1. amorphous InGaZnO4 (a-InGaZnO4), O atom (bonded to 1 In and 2 Ga; 3.59 Å from the defect) at interstitial H (charge -1; as a hydroxyl; nearest metals Ga at 2.4 Å, Zn at 2.6 Å, In at 2.8 Å, Ga at 3.1 Å and Zn at 3.3 Å): HSE06 on r2SCAN geometries (remark: such values missed their lab check; a learned potential made the glass; metals trap two of the electrons, and in HSE06 such forms are almost never as stable as charge +1; includes a lasting rearrangement of the glass) nuclear quadrupole coupling constant C_Q of ¹⁷O 4.80 MHz